Formula	Case	Method	Bader charge of one Hf atom 3.7 Å from the defect center [e]	Bader charge of one O atom 3.7 Å from the defect center (lower value of the 2 types at that distance) [e]	Bader charge of one O atom 3.7 Å from the defect center (higher value of the 2 types at that distance) [e]	Bader charge of one O atom 4.2 Å from the defect center [e]
monoclinic hafnium(IV) oxide	tin-oxygen pair (Sn(Hf)–O(i)), in the q = -2 charge state	r2SCAN	2.65	-1.35	-1.28	-1.35